Task: estimate the r2SCAN meta-GGA result for an O atom (bonded to 1 In, 1 Ga and 1 Zn; to 1 In, 1 Ga and 2 Zn without the defect; 3.67 Å from the defect) at an O vacancy (charge +2; the missing O was bonded to 1 In, 1 Ga and 1 Zn; nearest metals In at 2.2 Å, Ga at 2.4 Å, Zn at 2.7 Å, Zn at 2.8 Å and In at 3.2 Å) in amorphous InGaZnO4 (remark: not checked against measurements; a learned potential made the glass; without the cell's charged background, about 0.2 eV higher per unit of positive charge; with the core hole its sign may differ).
Answer: initial-state O 1s binding-energy shift (relative to its element's mean in the defect-free film) -0.11 eV and initial-state O 1s binding-energy shift (relative to the same atom without the defect) -0.33 eV